Simulation summary

Q: What does r²SCAN give for a Ga atom (bonded to 4 O; 3.71 Å from the defect) at an O vacancy holding one H (charge -1; as H on metal; the missing O was bonded to 2 Ga and 1 Zn; nearest metals Zn at 1.5 Å, Ga at 1.7 Å, Ga at 2.1 Å, In at 3.3 Å and In at 3.8 Å) in amorphous InGaZnO4 of low density (5.24 g/cm³) (remark: not checked against measurements; a learned potential made the glass; metals trap two of the electrons, and in HSE06 such forms are almost never as stable as charge +1; without the cell's charged background, about 0.2 eV higher per unit of positive charge; with the core hole its sign may differ)?
A: The initial-state Ga 1s binding-energy shift (relative to its element's mean in the defect-free film) is -0.14 eV and the initial-state Ga 1s binding-energy shift (relative to the same atom without the defect) is -0.19 eV.

Q: What does r²SCAN give for a Ga atom (bonded to 5 O; 3.73 Å from the defect) at interstitial H (charge +1; as a hydroxyl; nearest metals Ga at 2.4 Å, Ga at 2.5 Å, Ga at 2.6 Å, Ga at 2.6 Å and Ga at 2.7 Å) in amorphous Ga2O3 (remark: not checked against measurements; a learned potential made the glass; without the cell's charged background, about 0.2 eV higher per unit of positive charge; with the core hole its sign may differ)?
A: The initial-state Ga 1s binding-energy shift (relative to its element's mean in the defect-free film) is 0.20 eV and the initial-state Ga 1s binding-energy shift (relative to the same atom without the defect) is 0.09 eV.